## wurtzite zinc monoxide, v_Zn-Cu_Zn complex, charge 0, spin 3/2, about C1 symmetry, nucleus: Zn with 4 O at 1.94 to 2.00 Å, 5.63 Å from the atom with the most spin
PBEsol on HSE06 geometries results
remark: another electronic state than HSE06's; sensitive to the k-mesh; the isotropic part lacks core polarization
⁶⁷Zn Fermi contact parameter a: -4.00 MHz
axial component (A∥ − A_iso)/2 of the ⁶⁷Zn hyperfine tensor: -0.46 MHz

## amorphous mixed oxide of indium, gallium and zinc in the atomic proportions 5:1:6, O atom (bonded to 3 In and 1 Zn; 3.99 Å from the defect) at interstitial H (charge -1; as H on metal; nearest metals In at 1.9 Å, In at 1.9 Å, In at 2.8 Å, Zn at 3.0 Å and Zn at 3.2 Å)
r2SCAN meta-GGA results
remark: such values missed their lab check; a learned potential made the glass; usually not the lowest form at this charge
nuclear quadrupole coupling constant C_Q of ¹⁷O: -1.73 MHz
EFG tensor asymmetry: 0.78